Computed values

## V_Ga near the interface of SiO2 on polar Al0.25Ga0.75N surfaces, 0.8 Å into the Al0.25Ga0.75N from interface 1, the metal face, (0001), of Al0.25Ga0.75N against SiO2, at a site bonded to 3 N + 1 O
TASK results
remark: one site in one model; a metastable level in HSE06; includes a wider rearrangement of the stack; the same calculation in HSE06 missed its lab check
E_t − E_v (+1/0), Al0.25Ga0.75N: 1.79 eV

## Ga on Si's site near the interface of Si3N4 on the polar faces of Al0.25Ga0.75N, 1.9 Å into the amorphous Si3N4 from interface 1, the metal face, (0001), of Al0.25Ga0.75N against Si3N4, at a site bonded to 4 N
TASK results
remark: one site in one model; the glass itself may hold the carrier; includes a wider rearrangement of the stack; involves a charge at which the stack's own anions bond to each other; the defect moves or rebonds away from this site; the same calculation in HSE06 missed its lab check
E_t − E_v (+1/-1), Al0.25Ga0.75N: 0.96 eV

## O_i near the Al2O3/Al0.25Ga0.75N(0001) interface, 0.9 Å into the amorphous Al2O3 from interface 1, the Ga face, (0001), of Al0.25Ga0.75N against Al2O3, bonded to 3 Al at charge +1, bonded to 3 Al at charge -2
r²SCAN results
remark: one site in one model; the defect moves or rebonds away from this site; the same calculation in HSE06 missed its lab check
E_t − E_v (0/-2), Al0.25Ga0.75N: 1.10 eV